| compound | space group | system | method | remark | result |
|---|---|---|---|---|---|
| TiAs2O6Br2 | P-3 | - | G0W0+BSE | doubtful: the cells may differ in a second way, such as a distortion that only some of them made, so their differences needn't come from the stated change | binding energy of the lowest direct exciton 0.653 eV |
| BaCa3Zn2 | P4mm | - | PBEsol | - | volume 31 Å³ per atom |
| TaTiC | P31m | - | GAM | - | density of states within about 0.2 eV of the Fermi level 0.715 states/eV per atom |
| PtPd2Cu | Cmmm | - | MS-PBEl | - | density of states within about 0.2 eV of the Fermi level 0.945 states/eV per atom; mean Fermi velocity 3.996 10⁵ m/s |
| Ta2Ag3Pd | Pm | - | SevenNet-0 (machine-learned potential) | - | bulk modulus 145 GPa |
| V3Al | P4/mmm | - | r²SCAN | without LO-TO splitting | top optical phonon 336 cm⁻¹ |
| Fe2Co3Ge | P-3m1 | -3% uniaxial strain along [0001] | PBEsol | - | lowest optical phonon at the zone centre (negative if imaginary) 155.1 cm⁻¹ |
| ordered InP0.75As0.25 | P3m1 | +2.4% uniaxial strain along [0001], other dimensions held | r2SCAN+D3(BJ) | - | calculated smallest direct gap 0.500 eV |
| rock-salt cadmium selenide | - | +1% biaxial strain in the (001) plane | PBEsol | - | density of states within about 0.2 eV of the Fermi level 0.306 states/eV per atom; mean Fermi velocity 4.126 10⁵ m/s; Drude plasma energy (mean over directions) 2.107 eV; Drude plasma energy (in the basal plane) 2.029 eV; Drude plasma energy (along c) 2.255 eV; resistivity times mean free path, ρλ (mean over directions) 44.05 10⁻¹⁶ Ω m² |
| La4Pd3O8 | I4/mmm | +1.6% biaxial strain in the (001) plane, other dimensions held | MACE-MPA-0 (machine-learned potential) | - | lowest optical phonon at the zone centre (negative if imaginary) -70.73 cm⁻¹ |
| In4P3Bi | P-43m | - | LDA | doubtful: it includes the strain energy of another functional's geometry | energy of formation -0.1 eV per atom |
| ordered Ca2NCl0.5I0.5 | P-6m2 | -1% uniaxial strain along [11-20] | PET-OMat-S (machine-learned potential) | - | lowest optical phonon at the zone centre (negative if imaginary) 60.54 cm⁻¹ |